Calculated properties

When a chemically disordered alloy of Fe0.75V0.25 (Im-3m, No. 229) is calculated with DFT-r2SCAN, the mean absolute spin magnetic moment within Fe atomic spheres is 2.58 μB and the mean absolute spin magnetic moment within V atomic spheres is 1.32 μB.

When A15 Nb3Sb(110) (terminated by Sb over Nb and, on the other side, terminated by Nb over Nb and Nb) is calculated with DFT-r2SCAN, the average surface energy is 2.07 J m-2 and the mean direction-averaged surface stress (tensile positive) is 2.8 N/m.